TASK gives an O-vacancy defect near the Hf0.5Zr0.5O2(100) (orthorhombic)/SiO2 (amorphous) interface (at a depth of 0.3 Å in orthorhombic Hf0.5Zr0.5O2, measured from interface 1) (remark: one site in one model; shallow levels aren't counted) an equilibrium defect charge state for E_F at the orthorhombic Hf0.5Zr0.5O2 VBM of 2 e and a favoured charge state with the Fermi level at the conduction band edge of orthorhombic Hf0.5Zr0.5O2 of -2 e.